Simulation summary

## AlN (aluminum nitride), C–Ti complex (C_N–Ti_Al), charge +1, spin 1/2, about C3v symmetry, nucleus: Al with 3 N at 1.87 to 1.89 Å and 1 C at 1.98 Å, 1.98 Å from the atom with the most spin, mean of 3 alike
DD-PBE0 on HSE06 geometries results
quadrupole coupling eQVzz/h of ²⁷Al: 3.67 MHz
net spin on the atom (in its Voronoi cell): 0.007 electrons

## alpha-Al2O3 [R-3c], C on O's site next to Ga on Al's site, charge -1, spin 1/2, about C1 symmetry, nucleus: Al with 5 O at 1.85 to 2.10 Å and 1 C at 1.98 Å, 1.98 Å from the atom with the most spin
PBEsol on HSE06 geometries results
quadrupole coupling eQVzz/h of ²⁷Al: -10.8 MHz
net spin on the atom (in its Voronoi cell): 0.026 electrons

## rutile germania, Al–Al complex (Al_Ge–Al_Ge), charge 0, spin 1, about Cs symmetry, nucleus: Al with 6 O at 1.85 to 2.02 Å, part of the defect, 2.02 Å from the atom with the most spin
PBEsol on HSE06 geometries results
remark: not a gapped ground state in this method
quadrupole coupling eQVzz/h of ²⁷Al: -4.40 MHz
net spin on the atom (in its Voronoi cell): -0.005 electrons

## HfZrO4 [Pc], Al on Hf's site next to Ta on Hf's site, polar orthorhombic phase, Hf and Zr in alternate (001) planes, charge +1, spin 1/2, about C1 symmetry, nucleus: Al with 6 O at 1.91 to 1.98 Å, part of the defect, 1.95 Å from the atom with the most spin
r2SCAN on HSE06 geometries results
quadrupole coupling eQVzz/h of ²⁷Al: 3.10 MHz
net spin on the atom (in its Voronoi cell): -0.009 electrons

## rutile titanium dioxide, Al–H complex (Al_Ti–H_i), charge -1, spin 1/2, about C1 symmetry, nucleus: Al with 6 O at 1.87 to 1.97 Å, part of the defect, 3.49 Å from the atom with the most spin
r2SCAN on HSE06 geometries results
remark: the sign means little, as η is near 1
quadrupole coupling eQVzz/h of ²⁷Al: 3.14 MHz

## diamond (carbon), Al–Al complex (Al_C–Al_C), charge +1, spin 1/2, about Cs symmetry, nucleus: Al with 6 C at 1.86 to 2.30 Å and 1 Al at 2.19 Å, part of the defect, 1.94 Å from the atom with the most spin
hybrid DFT (HSE06) results
quadrupole coupling eQVzz/h of ²⁷Al: -14.6 MHz
field-gradient asymmetry η: 0.31
net spin on the atom (in its Voronoi cell): 0.051 electrons
net s spin on the atom (in its PAW sphere): -0.007 electrons
net p spin on the atom (in its PAW sphere): 0.032 electrons
net d spin on the atom (in its PAW sphere): 0.031 electrons